Computed values

FeCoSn2 (P2/m), (001) surface, ending in CoSn over Sn and 2 Fe | DFT-r2SCAN | workfunction 4.47 eV
ZnInPS (R3m), (10-11) surface, ending in S over In and, on the other side, ending in Zn over P | DFT-r2SCAN | surface energy γ̄ (mean of top and bottom surfaces) 0.80 J/m2 | mean surface stress (f_xx + f_yy)/2 (tension positive) -0.2 N/m
Rb2Sb2Se3S (P1), self-trapped hole | r2SCAN+rVV10 | self-trapping energy E_ST 0.24 eV | level energy relative to the VBM (E − E_VBM) 0.77 eV | lattice deformation energy 0.53 eV
GaIrO4 (I41md), (101) face, Ga termination above O and, on the other side, O termination above IrO2, O and Ir | DFT-r2SCAN | surface energy γ̄ (mean of top and bottom surfaces) 1.72 J/m2 | mean surface stress (f_xx + f_yy)/2 (tension positive) -0.8 N/m